DFT results

[DFT (PBE)] TaC [P63/mmc, #194] (remark: without LO-TO splitting): highest Γ-point phonon frequency = 694 1/cm
[DFT (PBEsol)] GaAl3O6 [R-3, #148], R-3 order with 12% unlike pairs: mass per unit volume = 4.620 g/cm^3, average nearest-neighbor distance = 1.870 Å, length of lattice vector a = 4.832 Å, unit cell dimension c = 26.30 Å
[r2SCAN meta-GGA] Pb2TiSnO6 [Fm-3m, #225]: effective mass of electrons = 0.31 m₀
[DFT (PBE)] Cs2YAgCl6 [P4/mmm, #123], P4/mmm order with 67% unlike pairs (remark: doubtful: it includes the strain energy of another functional's geometry): energy difference ΔE with respect to the Fm-3m ordered configuration = 24.23 meV per atom